Simulation summary

The (010) surface plane of Al₂MnWO₈ (aluminum manganese tungsten oxide) [Cmmm, No. 65] (9.7 Å film) was studied in PBEsol+DMFT, where its maximum long-time d-shell magnetic moment in the paramagnetic phase equals 2.974 μB and its maximum short-time (τ = 0) d-shell moment equals 3.179 μB. Hf₆O (hafnium oxide) [P3̄1m, No. 162] was studied in r²SCAN+D3(BJ)-ATM, where its electronic density of states near the Fermi level (within about 0.4 eV) equals 0.563 states/eV per atom. Within PBEsol, Rb₄CdP₂ (rubidium cadmium phosphide) [R3̄m, No. 166] is found to have an elastic stiffness constant C33 of 36.84 GPa, an elastic stiffness constant C44 of 5.04 GPa, a ν (Hill average) of 0.297, a longitudinal wave speed c_L in a polycrystal of 2.856 km/s, a transverse sound velocity v_t of the polycrystalline aggregate of 1.534 km/s and a Debye characteristic temperature from elastic data of 150.2 K. Within optPBE-vdW, BaSr₃Zr₄O₁₂ (barium strontium zirconium oxide) [Pm, No. 6] is found to have a calculated max. energy gap near E_F of 3.667 eV and a calculated HOMO-LUMO energy gap ΔE_HL of 3.667 eV. Within r²SCAN+D3(BJ)-ATM, a neutral vacant O site in BaSrMgTaO₆ [F4̄3m, No. 216] (40-atom cell) is found to have an electronic density of states near the Fermi level (within about 0.4 eV) of 0.536 states/eV per atom. Within r2SCAN, intermetallic Fe₂PdCo₆ [C2/m, No. 12] is found to have an electronic density of states near the Fermi level (within about 0.4 eV) of 0.773 states/eV per atom, a spin polarization around the Fermi energy of -67.19 % and a maximum spin magnetic moment on a single atom of 3.007 μB. A neutral vacant As site (site 2 of 3) in InAl₇P₅As₃ [Cm, No. 8] (32-atom cell) was studied in PBEsol (remark: doubtful), where its total spin moment per cell equals 0.112 μB and its maximum spin magnetic moment on a single atom equals 0.014 μB. ZrTi5Ga2C2 [Amm2] was studied in SevenNet-l3i5 (machine-learned potential), where its formation energy per atom equals -0.69 eV atom⁻¹. Within HSE06, neutral Xe in an interstitial position in Ac₃O₄I [P4/mmm, No. 123] (32-atom cell, from the pure elements) (remark: doubtful: it includes the strain energy of another functional's geometry) is found to have an E_form of 3.71 eV. Within r2SCAN, neutral antisite Te on the Y sublattice (11-fold site) in Y₆AlTe₂ (yttrium aluminum telluride) [P6̄2m, No. 189] (27-atom cell, from the pure elements) is found to have an E_form of -1.58 eV. intermetallic Hf₃ZrIn₃ [P6₃/m, No. 176] was studied in PBEsol, where its elastic stiffness constant C33 equals 156.2 GPa, its elastic stiffness constant C44 equals 33.86 GPa, its ν (Hill average) equals 0.335, its longitudinal wave speed c_L in a polycrystal equals 3.817 km/s, its transverse sound velocity v_t of the polycrystalline aggregate equals 1.903 km/s and its Debye characteristic temperature from elastic data equals 229.1 K. Within r2SCAN, the (100) surface plane of intermetallic TiIn₃ [I4/mmm, No. 139] (8.3 Å film) is found to have a calculated energy band gap of 0.00 eV. La₃LuO₆ (lanthanum lutetium oxide) [Pm, No. 6] was studied in r2SCAN, where its calculated max. energy gap near E_F equals 4.193 eV and its calculated HOMO-LUMO energy gap ΔE_HL equals 4.193 eV. Within r²SCAN+D4+SOC, neutral antisite Se on the Te sublattice (site 1 of 2) in In₃GaTe₂Se₂ [R3m, No. 160] (32-atom cell, from the pure elements) (remark: doubtful: it includes the strain energy of another functional's geometry) is found to have an E_form of -0.56 eV. The (001) surface plane of B-type yttrium sesquioxide (22.5 Å film) was studied in HISS, where its electron affinity (EA) equals 1.20 eV. Experimentally, Y2O3 (Ia-3) has an electron affinity of 1.84 eV. Within r2SCAN, Sb incorporated on the Se sublattice in Cu₂CdSiS₂Se₂ [Fmm2, No. 42] (1 in 8) is found to have a total spin moment per cell of 1 μB and a maximum spin magnetic moment on a single atom of 0.181 μB. Within MACE-MPA-0 (machine-learned potential), intermetallic ZrPdSn [Pnma, No. 62] (remark: doubtful: it relaxed to a cell whose proportions differ from the given one's by over 8%) is found to have a K_0 of 133 GPa. Within r2SCAN, Hf incorporated on the La sublattice in Sr₂La₂O₅ (strontium lanthanum oxide) [Cmce, No. 64] (1 in 8) is found to have a total spin moment per cell of 1 μB and a maximum spin magnetic moment on a single atom of 0.131 μB. Within r2SCAN, La₄PdPt₃Si₄ (lanthanum palladium platinum silicide) [C2, No. 5] is found to have a formation energy per atom of -1.20 eV atom⁻¹. Within r²SCAN+rVV10, a two-dimensional crystal of Ge₄SSe₃ [Cmc2₁, No. 36] (2 layers) (remark: doubtful) is found to have a CBM effective mass of 0.29 m_0. Within HSE06, the (110) surface plane of zircon-type holmium(III) phosphate (9.8 Å film) is found to have an electron affinity (EA) of 2.72 eV. Within N12, the (010) surface of CuInS2 [Pnma] (9.5 Å film) (remark: doubtful: it includes the strain energy of another functional's geometry) is found to have a surface formation energy of 0.32 J/m2. A neutral Sn self-interstitial in intermetallic La₃Zn₂Sn₂ [Immm, No. 71] (35-atom cell) was studied in optB88-vdW (remark: doubtful: a label or description may not fit the structure that was computed), where its electronic density of states near the Fermi level (within about 0.4 eV) equals 0.758 states/eV per atom. Within r2SCAN, Ba₄ZrTa₂RuO₁₂ [R3̄m, No. 166] is found to have an atomic volume of 14.6 A^3/atom.